The point defect Ge$_{In}$ in rhombohedral scandium indium manganese oxide (ScInMn$_2$O$_6$) in R3 (1 in 4) was studied in HSE06 (remark: doubtful: it includes the strain energy of another functional's geometry), where its substitution energy equals -0.99 eV.

A neutral Ag vacancy (next to 6 Ag and 6 Al) in Ag5Al7 in P2/m (24-atom cell, Al-rich) was studied in r2SCAN-L (remark: doubtful: it includes the strain energy of another functional's geometry), where its defect formation energy equals 0.55 eV.

Within PBEsol, cubic intermetallic MgPd$_2$Cu in Fm-3m is found to have a density of states within about 0.2 eV of the Fermi level of 0.181 states/eV per atom, a mean Fermi velocity of 9.383 10⁵ m/s, a shear modulus (Hill average) of 53.73 GPa, a Young's modulus (Hill average) of 143.1 GPa, an elastic constant C11 of 174.5 GPa and an elastic constant C12 of 125.3 GPa.

The neutral point defect V$_{Ga}$ (site 2 of 3) in tetragonal intermetallic Ba$_2$PtZn$_3$Ga$_4$ in P-4m2 (30-atom cell, from the pure elements) was studied in MACE-MPA-0 (machine-learned potential), where its defect formation energy equals 0.95 eV.

The point defect Re$_{Sb}$ (site 1 of 2) in hexagonal GeSb$_4$Te$_7$ (1 in 12) was studied in rVV10 (remark: doubtful), where its net spin moment of the cell equals 0.422 μB and its largest spin moment on one atom equals 0.178 μB.

The point defect Sn$_{In}$ in trigonal indium bismuth telluride (In$_2$Bi$_2$Te$_5$) in P-3m1 (1 in 8) was studied in HSE06+D3(BJ) (remark: doubtful: it includes the strain energy of another functional's geometry), where its substitution energy equals 0.02 eV.

The (11-20) surface plane of rhombohedral MgZn$_4$S$_4$Te in R3m (3.9 Å film) was studied in HISS, where its calculated smallest direct gap equals 4.233 eV.

The (11-20) surface of LuBiO2 in R-3m (6.8 Å film) was studied in PBEsol (remark: doubtful), where its work function equals 2.86 eV.